First-principles data

## spinel sodium molybdate, uniaxial strain ε = -0.5% along [001]
r²SCAN results
remark: doubtful
average electron effective mass: 4.87 m_0

## NbVO$_5$ in Cm, #8, under biaxial strain of -3.6% in the (001) plane
RPBE results
average electron effective mass: 1.93 m_0

## Sc5GaN6 in P-6m2
r²SCAN results
average electron effective mass: 0.56 m_0

## CaZnBr$_4$ in P2/m, #10
LDA results
average electron effective mass: 0.37 m_0

## H$_3$AlO$_3$ in P2$_1$2$_1$2$_1$, #19
LDA results
average electron effective mass: 0.43 m_0

## ordered GaTe$_{0.25}$Se$_{0.75}$ in P3m1, #156
r2SCAN+D3(BJ) results
average electron effective mass: 0.12 m_0

## YTaO4 in P21, +2.4% biaxial strain in the (001) plane, other dimensions held
PBEsol results
average electron effective mass: 1.41 m_0

## ScZn$_2$Se$_3$F in P$\bar{6}$m2, #187
PBEsol results
average electron effective mass: 0.40 m_0

## AlB$_2$N$_3$ in Fmm2, #42, external pressure of 0.5 GPa
rev-vdW-DF2 results
average electron effective mass: 0.49 m_0

## wurtzite aluminum nitride, uniaxial strain ε = +1% along [0001]
r²SCAN results
average electron effective mass: 0.31 m_0

## ordered Ge$_{0.5}$Si$_{0.5}$S$_2$ in I$\bar{4}$, #82, uniaxial strain ε = +3.6% along [110]
WC results
average electron effective mass: 0.72 m_0

## ordered Cd$_{0.25}$Zn$_{0.75}$O in P$\bar{4}$3m, #215
LDA (VWN) results
remark: doubtful: the gap is so narrow that the bands may be inverted
average electron effective mass: 0.06 m_0

## Ba$_3$Ti$_2$SnO$_9$ in Cmmm, #65
PBE results
average electron effective mass: 2.42 m_0

## ordered Mg$_{0.5}$Cd$_{0.25}$Zn$_{0.25}$S in Cm, #8
PBEsol results
average electron effective mass: 0.19 m_0

## ordered Hf$_{0.5}$Ti$_{0.5}$O$_2$ in P$\bar{4}$m2, #115
TPSS results
remark: doubtful
average electron effective mass: 1.13 m_0

## ordered Ge$_{0.25}$Si$_{0.75}$O$_2$ in C2/m, #12
vdW-DF-C09 results
average electron effective mass: 0.45 m_0

## ZrGe$_2$N$_4$ in R3m, #160
PBEsol results
average electron effective mass: 0.13 m_0

## PbHgSSe in Pmm2, #25
GLLB-SC results
average electron effective mass: 0.28 m_0

## MgCdSnO3 in P3m1
PW91 results
remark: doubtful: the gap is so narrow that the bands may be inverted
average electron effective mass: 0.35 m_0

## BaPbO$_2$ in P4/mmm, #123
WC results
average electron effective mass: 0.19 m_0

## ordered W$_{0.5}$Mo$_{0.5}$S$_{0.5}$Se$_{1.5}$ in P3m1, #156
LDA results
average electron effective mass: 0.52 m_0

## ordered Ge$_{0.5}$Si$_{0.5}$O$_2$ in Cmmm, #65, under biaxial strain of +2% in the (001) plane
LDA results
average electron effective mass: 0.34 m_0

## Cd$_2$SiMoO$_7$ in Cm, #8
PBEsol results
remark: doubtful
average electron effective mass: 3.68 m_0

## InSbSe$_3$ in R3m, #160, under biaxial strain of -1.5% in the (0001) plane
r2SCAN+D3(BJ) results
remark: doubtful
average electron effective mass: 0.17 m_0